Simulation summary

(100)-oriented VMoC surface (I-4m2), 6.2 Å thin film by DFT (PBEsol) → surface formation energy 2.48 J m-2